Calculated properties

ScGaMoO6 (space group P4_2nm, tetragonal) was studied in r2SCAN meta-GGA, where its formation enthalpy equals -2.5 eV/atom.